Computed values

We ran PBE+D3(BJ) on LiGaNCl (space group #160) and found that its lowest zone-center optical phonon frequency (negative if imaginary) is 34.69 cm⁻¹.
We ran PET-OMat-S (machine-learned potential) on Cu2PbPAs (space group #99) and found that its lowest zone-center optical phonon frequency (negative if imaginary) is 47.38 cm⁻¹.
When Ba2ZnMoO6 (space group #225) (at 16 GPa) is calculated with DFT (PBEsol), the lowest zone-center optical phonon frequency (negative if imaginary) is 124.1 cm⁻¹, the average high-frequency dielectric constant is 5.533, the polarization-averaged long-wavelength refractive index is 2.352 and the Δn (n_e − n_o) is 0.000.
We ran PET-OMat-S (machine-learned potential) on Na2PdI6 (space group #139) and found that its lowest zone-center optical phonon frequency (negative if imaginary) is -64.02 cm⁻¹.